Computed values

P2 Sc1 Ti2 Zr1 (I4mm), neutral vacancy on the Ti sublattice (VTi), calculated in a cell of 30 atoms by mBEEF → mean density of states in a window of roughly ±0.4 eV centred on E$_F$ 0.713 states/eV per atom